{"formula": "SrYIn", "sg": "Pnma, #62", "xc": "r2SCAN", "energy of formation [eV per atom]": -0.5}
{"formula": "Ca2Si5N8", "sg": "Cc", "xc": "r2SCAN", "bulk over shear modulus": 1.80, "longitudinal sound speed [km/s]": 9.98, "transverse sound speed [km/s]": 5.63, "mean sound speed [km/s]": 6.27, "Debye temperature [K]": 815, "minimum lattice thermal conductivity [W/(m K)]": 2.3}
{"formula": "Sc6Se2S", "sg": "P21/c", "xc": "r2SCAN", "field gradient Vzz (Se) [×10²¹ V/m²]": 3.81, "field gradient's asymmetry (Se)": 0.22, "field gradient Vzz (S) [×10²¹ V/m²]": 1.98, "field gradient's asymmetry (S)": 0.54, "quadrupole coupling size (S) [MHz]": 3.32, "highest NQR line (S) [MHz]": 1.74}
{"formula": "Ni2MnV3(PO4)6", "sg": "P1", "xc": "r²SCAN+U", "elastic constant (C44) [GPa]": 65.9, "elastic constant (C55) [GPa]": 53.5, "elastic constant (C66) [GPa]": 53.0, "elastic constant (C14) [GPa]": 1.7, "elastic constant (C15) [GPa]": -15.9, "elastic constant (C16) [GPa]": 8.0}
{"formula": "CaNiSi2", "sg": "Cmcm, #63", "xc": "r2SCAN", "interband ε2 (0.5 eV)": 33, "interband ε2 (0.75 eV)": 23, "interband ε2 (1 eV)": 23, "interband ε2 (1.25 eV)": 15, "interband ε2 (1.5 eV)": 12, "interband ε2 (2 eV)": 9.5}
{"formula": "La2AuZn", "sg": "Fm-3m, #225", "xc": "r2SCAN", "absorption of a small sphere in water (400 to 700 nm) [μm²/μm³]": 26, "absorption of a small sphere in water (700 to 1350 nm) [μm²/μm³]": 6.1}
{"formula": "Ti5Ga2Sb", "sg": "I4/mcm, #140", "xc": "r2SCAN", "electrons per atom (filled shells, Ti 3d)": 2.9, "band centre from the Fermi level (filled shells, Ti 3d) [eV]": -1.32, "electrons per atom (filled shells, Ga 4s)": 1.2, "band centre from the Fermi level (filled shells, Ga 4s) [eV]": -6.69, "electrons per atom (filled shells, Ga 4p)": 2.6, "band centre from the Fermi level (filled shells, Ga 4p) [eV]": -2.43}
{"formula": "Li4Sr3Ge2N6", "sg": "C2/m, #12", "xc": "HSE06", "computed least direct gap [eV]": 3.62, "computed band gap with spin-orbit coupling [eV]": 3.39}
{"formula": "Ga2Hf5N3", "sg": "R-3m", "xc": "r2SCAN", "states at the Fermi level [per eV per atom]": 0.30}
{"formula": "CsPuSnCl6", "sg": "P312", "xc": "r²SCAN+U", "nearest neighbours (Pu–Cl) [Å]": 2.74, "nearest neighbours (Sn–Cl) [Å]": 2.85, "nearest neighbours (Cs–Cl) [Å]": 3.51}
{"formula": "Ni2HfTe3", "sg": "P21/m, #11", "xc": "r²SCAN+rVV10", "net moment [μB per atom]": 0.1}
{"formula": "FrRb3H4", "sg": "I4/mmm, #139", "xc": "r²SCAN+rVV10 shifted to the HSE06 gap", "refractive index at 589 nm (across c)": 1.73, "refractive index at 589 nm (along c)": 1.72}
{"formula": "MgCrB14", "sg": "Imma", "xc": "HSE06", "computed least direct gap [eV]": 0.06}
{"formula": "Sc2NiIr5B2", "sg": "P4/mbm, #127", "xc": "r2SCAN", "energy of formation [eV per atom]": -0.8}
{"formula": "La2CoGe3", "sg": "Fmmm, #69", "xc": "r2SCAN", "mean Bader basin volume (La) [Å³]": 22.9, "mean Bader basin volume (Co) [Å³]": 18.2, "mean Bader basin volume (Ge) [Å³]": 23.8}
{"formula": "BaFePu2N4", "sg": "Cmcm, #63", "xc": "r2SCAN", "resistivity times mean free path along worst axis [×10⁻¹⁶ Ω m²]": 438, "spin polarisation of current [%]": 100}